DFT results

Within r²SCAN, against HSE06's band edges, interstitial platinum in half-Heusler TiPtSn is found to have a defect's donor level, below the conduction-band bottom of 0.68 eV and a defect's deepest level, from the nearer band edge of 0.63 eV.

delafossite CuCoO₂ (space group R3̄m) was studied in r2SCAN meta-GGA, where its bulk modulus equals 206 GPa.